When a random alloy of CaRh0.75Sn0.25O3 (space group Pnma) is calculated with r2SCAN, the mixing energy is 17.9 meV/atom, the interaction parameter is 0.477 eV per shared site, the net spin moment is 0.15 μB/atom, the density is 5.61 g/cm³ and the volume above Vegard's law is 0.2 %.
When a random alloy of Ni0.25Pb0.75S (space group Fm-3m) is calculated with r2SCAN+rVV10 (remark: The cell didn't keep the structure that is given, since its atoms lie 0.40 Å (rms) from their sites, so its values are those of a distorted form), the mixing energy is 118.0 meV/atom, the interaction parameter is 1.259 eV per shared site, the density is 7.01 g/cm³ and the volume above Vegard's law is 6.0 %.
We ran r2SCAN+rVV10 on a random alloy of Cu0.125Ge0.875Se (space group Pnma) (remark: The cell didn't keep the structure that is given, since its atoms moved up to 0.9 Å from their sites, so its values are those of a distorted form) and found that its mixing energy is 36.4 meV/atom, its interaction parameter is 0.666 eV per shared site, its density is 5.34 g/cm³ and its volume above Vegard's law is 1.5 %.
When a random alloy of YV0.625Ti0.375O3 (space group Pnma) is calculated with r2SCAN+U, the mixing energy is -6.9 meV/atom, the interaction parameter is -0.148 eV per shared site, the net spin moment is 0.32 μB/atom, the density is 5.42 g/cm³ and the volume above Vegard's law is 0.2 %.
When a random alloy of LaPd0.75Ti0.25O3 (space group Pnma) is calculated with r2SCAN+U, the mixing energy is -56.4 meV/atom, the interaction parameter is -1.503 eV per shared site, the net spin moment is 0.00 μB/atom, the density is 7.08 g/cm³ and the volume above Vegard's law is 1.2 %.
When a random alloy of Ir0.367Ga0.633As (space group F-43m) is calculated with r2SCAN, the mixing energy is 115.6 meV/atom, the interaction parameter is 0.995 eV per shared site, the density is 7.20 g/cm³ and the volume above Vegard's law is 0.0 %.
We ran r2SCAN on a random alloy of Ag0.5Ru0.5 (space group P63/mmc) and found that its mixing energy is 482.5 meV/atom, its interaction parameter is 1.930 eV per shared site, its density is 11.28 g/cm³ and its volume above Vegard's law is 0.4 %.
When a random alloy of Bi2O2Te0.875Se0.125 (space group I4/mmm) is calculated with r2SCAN, the mixing energy is 2.0 meV/atom, the interaction parameter is 0.093 eV per shared site, the density is 9.37 g/cm³ and the volume above Vegard's law is 0.6 %.